DFT results

| Compound | Space group | System | Theory | Remark | Result |
|---|---|---|---|---|---|
| hafnium oxide (HfO2) | P21/c | monoclinic baddeleyite phase, a < b < c, β = 100°, strained along the (010) normal, all other strain components zero | r²SCAN | - | initial uniaxial-strain modulus 446 GPa |
| OH/H-terminated Si(100)-(2×1) (one of each per dimer, all OH on the same side of the dimer row) | - | band of the Si-O stretch of OH bonded to Si (one mode per cell) at the reacting site before the step O-H* + SiMe3(NMe2) → O-SiMe3* + HNMe2, simulation cell of 1.2 nm² | rev-vdW-DF2 | - | average length of the bonds undergoing the stretching vibration 1.685 angstrom |
| gaseous GeCl2(NH2) | - | name: amidodichlorogermanium | binary-encounter-Bethe (BEB) theory on Hartree-Fock orbitals with an ωB97M-V threshold | not checked against measurements | electron collisional ionisation rate coefficient in a Maxwellian plasma with kT_e = 2 eV 2.8e-16 m³/s; electron collisional ionisation rate coefficient in a Maxwellian plasma with kT_e = 3 eV 2.3e-15 m³/s; electron collisional ionisation rate coefficient in a Maxwellian plasma with kT_e = 5 eV 1.5e-14 m³/s; electron collisional ionisation rate coefficient in a Maxwellian plasma with kT_e = 10 eV 8.1e-14 m³/s |
| InGaZnO4 (amorphous) | - | Ga atom (bonded to 4 O; 3.55 Å from the defect) at an O vacancy holding two H (charge +2; as one H on metal and a hydroxyl; the missing O was bonded to 2 In and 1 Zn; nearest metals In at 2.0 Å, In at 2.3 Å, Zn at 2.7 Å, Ga at 3.4 Å and Ga at 3.6 Å) | r²SCAN | not checked against measurements; a learned potential made the glass; the structure isn't a minimum in HSE06; without the cell's charged background, about 0.2 eV higher per unit of positive charge; with the core hole its sign may differ | Ga 1s binding energy shift without final-state effects, relative to the Ga average in the defect-free film -0.21 eV; Ga 1s binding energy shift in the initial-state approximation, relative to the same atom without the defect -0.15 eV |
| F⁻ formation from gaseous C2F5Br by electron-induced ion-pair dissociation, leaving CF3CFBr⁺ | - | parent molecule: bromopentafluoroethane | CCSD(T)//ωB97X-D3(BJ) | not checked against measurements | E_th (thermochemical, 0 K) 10.42 eV |
| vapor-phase elimination of atomic H from SnH2I2 to give SnHI2 | - | - | r2SCAN-D4//ωB97X-D3(BJ) | not checked against measurements | bond dissociation energy (BDE) at 0 K 2.74 eV |
| Hf(OiPr)4 adsorbed on amorphous SiO2 with 4.1 Si-CH3 per nm² | - | coverage 0.34 per nm², intact | RPBE-D3//r2SCAN+rVV10 | not checked against measurements; one small patch, and a learned potential made the glass; counts from the monomer, though the vapour can be largely dimers; at best metastable, as a reacted form is lower in r2SCAN+rVV10 | adsorption energy, defined as E(adsorbate/surface) − E(surface) − E(free adsorbate) -0.92 eV |
| Si–H bond cleavage in the silicon cluster model Si(SiH3)(OH)2-H by OH⁻ in aqueous solution | - | 1 M etchant, 3 more waters treated explicitly, associative channel | ωB97M-V/C-PCM//B3LYP-D4 | this method missed its lab check | Gibbs energy ΔG of the post-reactive complex relative to the reactants at infinite separation (25 °C) -103.9 kJ/mol |
| gas-phase dissociation iPrCpH → C8H11 (SMILES C[C](C)C1=CC=CC1) + H | - | parent molecule: 1-isopropylcyclopentadiene | PBE0-D3(BJ)//ωB97X-D3(BJ) | not checked against measurements | bond dissociation energy (BDE) at 0 K 3.00 eV |
| Ru(0001) surface with a 1/4 ML p(2×2) oxygen adlayer in hcp hollow sites | - | surface Ru atom (bonded to O and 9 Ru, and to C and Cr of the adsorbate; 1.0 Å below the adsorbate-free surface's top heavy atom; one of 2 alike) beside reacted Cr(CO)6 (split into C5CrO5 (on Ru) and CO (on Ru)), adsorbed at an areal density of 0.99/nm² | RPBE ΔSCF on r2SCAN+rVV10 geometries | its lab check passed, but had no case like this; other products may be lower | Ru 3d5/2 core-level binding energy relative to E_F (calibrated against one experimental peak) 280.07 eV; Ru 3d5/2 binding energy shift relative to the substrate peak 0.07 eV |
| gas-phase dissociative ionization e⁻ + GeMe2(NMe2) → GeMe(NMe2)⁺ + CH3 + 2 e⁻ | - | - | B2GP-PLYP-D3(BJ)//ωB97X-D3(BJ) | not checked against measurements | E_th (thermochemical, 0 K) 9.19 eV |
| amorphous In-Ga-Zn oxide (In:Ga:Zn = 1:3:2) | - | O atom (bonded to 2 In, 1 Ga and 1 Zn; to 2 In and 1 Ga without the defect; 2.58 Å from the defect) at interstitial H (charge -1; as H on metal; nearest metals Zn at 1.6 Å, Ga at 2.2 Å, Zn at 2.7 Å, Ga at 2.9 Å and In at 3.0 Å) | LAK on r2SCAN geometries | such values missed their lab check; a learned potential made the glass; usually not the lowest form at this charge | ¹⁷O C_Q 2.78 MHz |
| CH3NCCH2 adsorbed on the (010) surface of ScSi with mixed Sc/Si termination (lattice parameters c < a < b) | - | - | detailed balance with unit sticking on rev-vdW-DF2 | this method missed its lab check on binding energies | common logarithm of the desorption rate coefficient k_des in s⁻¹ at 200 °C -10.6; common logarithm of the desorption rate coefficient k_des in s⁻¹ at 300 °C -5.6; common logarithm of the desorption rate coefficient k_des in s⁻¹ at 400 °C -2.1 |
| amorphous phase of Al2O3 | - | reaction Al-O + H2 → Al-H + H-O of one molecule with one Al-O bond, attack on Al bonded to 5 O, cleaving one typical 1.83 Å bond to O that links 3 Al, at 98° and 107° to that bond | transition-state theory on r2SCAN+rVV10 | not checked against measurements; a learned potential made the glass; may be several orders of magnitude too high; the search is unsure in glasses with a metal; includes the molecule's move from another atom, where it may react more easily; no tunnelling or back reaction | log10 of the reaction rate constant k in s⁻¹ at 25 °C, starting from the molecular precursor state beside the bond -11.2 |
| gas-phase dissociative ionization e⁻ + AsMe2(SMe) → AsMe(SMe)⁺ + CH3 + 2 e⁻ | - | - | PBE0-D3(BJ)//ωB97X-D3(BJ) | not checked against measurements | E_th (thermochemical, 0 K) 9.65 eV |
| magnesium-doped Hf0.5Zr0.5O2, antipolar orthorhombic phase (Pbca), 3.12% of cation sites doped, 1.56% of oxygen sites vacant as compensation | - | coherent with the (001) plane of the polar phase at -1% biaxial strain, in its own most stable orientation, one SQS supercell (Zr16Hf15MgO63) | r2SCAN+rVV10 | - | mean Mg charge state from Bader partitioning, positive for electron loss 1.77 e; mean Hf charge state from Bader partitioning, positive for electron loss 2.72 e; mean Zr charge state from Bader partitioning, positive for electron loss 2.69 e; mean O charge state from Bader partitioning, positive for electron loss -1.36 e |